{"formula": "orthorhombic Y4C5(110) on top of monoclinic ZnSiO3(110)", "xc": "r2SCAN+rVV10 with HSE06 band edges", "remark": "this method failed a lab check: a barrier's change between two metals on one substrate", "electron barrier [eV]": 1.08, "hole barrier [eV]": 4.47}
{"formula": "orthorhombic Ni2Si(001)/cubic LaN(100) interface", "xc": "r2SCAN+rVV10", "remark": "this method failed a lab check: work of separation", "work of separation [J/m²]": 2.63}
{"formula": "cubic V3Si(100)/rhombohedral TiNb3O6(11-20) interface", "xc": "r2SCAN+rVV10", "remark": "this method failed a lab check: work of separation", "work of separation [J/m²]": 1.69}
{"formula": "orthorhombic Ag3Sn(100) on top of cubic Mg2Sn(110)", "xc": "r2SCAN+rVV10 with HSE06 band edges", "remark": "this method failed a lab check: a barrier's change between two metals on one substrate", "electron barrier [eV]": -0.04, "hole barrier [eV]": 0.08}
{"formula": "cubic HfN(100) on top of orthorhombic Ag2BaSnSe4(001)", "xc": "r2SCAN+rVV10 with HSE06 band edges", "remark": "this method failed a lab check: a barrier's change between two metals on one substrate", "electron barrier [eV]": -0.01, "hole barrier [eV]": 0.89}
{"formula": "Nb3Ta on top of Al2O3", "xc": "r²SCAN", "remark": "a learned potential made the glass", "work function of the parted electrode [eV]": 3.773, "unrelaxed work of separation [J/m²]": 2.799}
{"formula": "hexagonal TaSi2(10-10)/cubic AlP(110) interface", "xc": "r2SCAN+rVV10", "remark": "this method failed a lab check: work of separation", "work of separation [J/m²]": 1.94}
{"formula": "orthorhombic PtGeSe(010)/SiC(100) [F-43m] interface", "xc": "r2SCAN+rVV10", "shortest distance across [Å]": 2.06, "interface dipole [eV]": -0.92}